Calculated properties

* W2SeTe3 (space group Pmc2_1, orthorhombic), sheet, 2-layer stack: r²SCAN+rVV10 average nearest-neighbor distance 2.628 angstrom, thickness d from the bottommost to the topmost atom 10.73 angstrom, mean layer spacing 7.049 angstrom
* Y2ScRh3, (010) film, about 14 Å thick ({110} on the underlying cubic axes), with Co for the outermost Rh: BEEF-vdW (remark: doubtful) DOS within ~0.2 eV of EF 0.695 states/eV per atom
* AlCr (space group Fd-3m, cubic), Fe_Cr, 1-in-16 replacement: r2SCAN (remark: doubtful: the k-mesh, or the interpolation on it, may be too coarse) M_tot per cell 0.154 Bohr magnetons
* Sn4ZrS7Se3 (space group P3m1, trigonal), As_Se (site 1 of 3), 1-in-9 replacement: rVV10 (remark: doubtful: the moment doesn't fit the electron count, so bands are partly filled on this k-mesh) M_tot per cell 0.738 Bohr magnetons, largest on-site spin moment 0.181 Bohr magnetons
* ZrCoC (space group P-62m), neutral C interstitial, 27-atom cell, from the pure elements: vdW-DF-cx (remark: doubtful: it includes the strain energy of another functional's geometry) formation enthalpy -0.04 eV
* CsK2Au3Sb2 (space group R-3m), neutral K vacancy, 32-atom cell, from the pure elements: HSE06 (remark: doubtful: it includes the strain energy of another functional's geometry) formation enthalpy 2.00 eV
* Sr4HgPb2 (space group R-3m), Lu substituting for Sr (7-fold site), 1 in 16: MS-B86bl (remark: doubtful: the moment doesn't fit the electron count, so bands are partly filled on this k-mesh) theoretical E_LUMO − E_HOMO 0.000 eV
* NiTaTi2 (space group P4/mmm, tetragonal), (110)-oriented surface, film 6.3 angstroms in thickness: PBEsol E_surf 2.28 J m-2
* Cr2W, (10-10) film, with a thickness of about 8 Å: HISS work function φ 4.67 eV
* Ga3Al2BAs6 (space group P3m1), neutral F interstitial, 48-atom cell: r2SCAN (remark: doubtful) M_tot per cell 0.334 Bohr magnetons, largest on-site spin moment 0.144 Bohr magnetons
* Ga2IrTi5 (space group I4/mmm, tetragonal), neutral V_Ga, 32-atom simulation cell: r2SCAN DOS within ~0.4 eV of EF 0.824 states/eV per atom
* URuGa (space group P31m): LDA DOS within ~0.4 eV of EF 1.827 states/eV per atom, electron spin polarization in an energy window around EF 35.19 %, largest on-site spin moment 1.111 Bohr magnetons
* SrCaSi4 (space group P-3m1), Cd substituting for Ca, 1 in 4: LAK DOS within ~0.4 eV of EF 0.176 states/eV per atom
* Fe4YGe2, (100) film, t ≈ 7 Å, outermost Ge atoms replaced with Pb: PBEsol average nearest-neighbor distance 2.404 angstrom, thickness d from the bottommost to the topmost atom 8.060 angstrom, distance from a substituent to the closest unsubstituted atom of the slab 2.649 angstrom
* AlCu4 (space group P2_1/m, monoclinic): r2SCAN formation energy -0.16 eV atom⁻¹
* SnZr6Mg (space group P-6m2, hexagonal), Hf_Zr (site 1 of 2), 1-in-18 replacement: HSE06 ΔE_sub 0.17 eV
* Bi3ScBa4O12 (space group Im-3m, cubic): r2SCAN DOS within ~0.4 eV of EF 0.148 states/eV per atom
* Pt2SSe3 (space group Cm, monoclinic), sheet, 2-layer stack: HSEsol (remark: doubtful: this k-mesh is coarse for a metal) ionization potential 5.85 eV
* AlNb2C MAX phase, Mo_Al, 1-in-8 replacement: HSE12s DOS within ~0.4 eV of EF 0.355 states/eV per atom
* GaCoSc2 (space group Fm-3m, cubic): r²SCAN+rVV10 (remark: not the ground state) electron spin polarization in an energy window around EF 4.79 %, largest on-site spin moment 1.693 Bohr magnetons
* Cu3Pd, (100) film, t ≈ 7 Å, outermost Cu atoms replaced with Cd: PBEsol work function φ 4.06 eV
* D024 TiPt3 (space group P63/mmc), Mo substituting for Ti (site 1 of 2), 1 in 8: MS-PBEl DOS within ~0.4 eV of EF 0.570 states/eV per atom
* RhSrAs (space group P2_13, cubic), (001)-oriented surface, film 9.7 angstroms in thickness: mBEEF (remark: doubtful: it includes the strain energy of another functional's geometry) E_surf 1.03 J m-2
* Al3Ga8 (space group C2/m, monoclinic), (100)-oriented surface, film 8.5 angstroms in thickness: HSE06 (remark: doubtful: the cells may differ in a second way, such as a distortion that only some of them made, so their differences needn't come from the stated change) DOS within ~0.2 eV of EF 0.278 states/eV per atom